DFT results

Crystal  Symmetry  Theory  Remark  Result
LaScGa₂  P4/mmm  DFT-HSE06  without LO-TO splitting  ω_max(Γ) 205 cm^-1
CaLaCuGa  F-43m  MS2  -  average volume per atom 24.1 A^3/atom
Nb₅Ta₂  R-3m  TM  -  average volume per atom 17.9 A^3/atom
ordered Al₀.₈Ga₀.₂  I4/m  DFT-r2SCAN  -  density of states within about 0.2 eV of the Fermi energy 0.356 states/eV per atom
ScTiCu4Al2  P4/mmm  DFT-PBEsol  -  min. optical phonon freq. at Γ (imag. as negative) 67.05 cm^-1; ρ_ph(300 K) in the ab plane 13.61 uOhm cm; c-axis ρ_e-ph at 300 K 13.87 uOhm cm; electron-phonon mass enhancement parameter λ 0.199; mean free path of electrons at 300 K 12.37 nm
ordered Hf₀.₅Zr₀.₅MoSi  Cm  vdW-DF-cx  -  density of states within about 0.2 eV of the Fermi energy 0.585 states/eV per atom
Li3NbO4  I-42m  r2SCAN+D3(BJ)  -  electron effective mass 2.72 m₀
IrCu₂Al  F-43m  vdW-DF-C09  -  average volume per atom 12.7 A^3/atom